Computed values

PBEsol ΔSCF on r²SCAN+rVV10 geometries run on fluorinated wurtzite ZnO(101̄0) with 11.9 F per nm², surface Zn atom (bonded to 3 F and O, and to O of the adsorbate; 1.3 Å below the adsorbate-free surface's top heavy atom) beside reacted hexafluoroacetylacetone (enol) (split into C5HF6O2 (on Zn) and H (on O)), coverage 0.75 per nm² (remark: its lab check passed, but had no case like this; the surface is metastable, as it has a lower form; other products may be lower) finished: XPS chemical shift of Zn 2p3/2 from the substrate component = 0.33 eV